Simulation summary

CuBe₂GaTe₄(110) surface in #31 by r²SCAN+rVV10 → ionization potential 5.17 eV